DFT results

Compound & Space group & Functional & Effective mass of electrons [mₑ] \\
\hline
AlGa$_3$Ge$_4$O$_{14}$ & P1 & DFT (PBEsol) & 0.32 \\
SrCaBi$_2$O$_6$ & R3 & MVS & 0.41 \\